Simulation summary

* reaction Al(CH3)2Cl* → Al(CH3)2* + Cl* on Al-terminated γ-TiAl(110) precovered with 8.8 Cl per nm², surface cell area 1.37 nm²: RPBE//rev-vdW-DF2 (remark: the surface itself rearranges; the layer rearranges into a lower form than its reference; an adsorbed state may be short-lived; the barrier may be far too high, as the path may not begin at the reactant's lowest pose; counts from the reactant's rearranged layer; the search may have missed a lower arrangement of the layer; may include a further rebuilding of the surface; the layer is metastable; getting through the layer probably has a higher barrier; the reactant is unbound in this method, so this means little) activation barrier relative to the adsorbed reactant 2.58 eV